Computed values

## transition state for H diffusion into Cu(100), the most weakly bound atom of an adsorbed layer of 15.4 H atoms/nm² (9 per cell), with the others left on the surface, between its most stable site on the surface and that up to 2.15 Å deep
rev-vdW-DF2 results
remark: the saddle leads to a state with another adatom moved
height of the hydrogen atom over the uppermost atoms of the pristine surface: -0.65 angstrom
H–Cu NN distance: 1.69 angstrom
nearest-neighbor H–H distance between this atom and the rest of the layer: 2.44 angstrom
atoms-in-molecules (AIM) charge of hydrogen: -0.24 e

## subsurface interstitial H under the W(110) surface, the most weakly bound atom of an adsorbed layer of 10.5 H atoms/nm² (6 per cell), with the others left on the surface, most stable site up to 2.15 Å deep
rev-vdW-DF2 results
height of the hydrogen atom over the uppermost atoms of the pristine surface: -0.36 angstrom
H–W NN distance: 1.83 angstrom
d(H–nearest H): 2.04 angstrom
nearest-neighbor H–H distance between this atom and the rest of the layer: 2.04 angstrom
atoms-in-molecules (AIM) charge of hydrogen: -0.48 e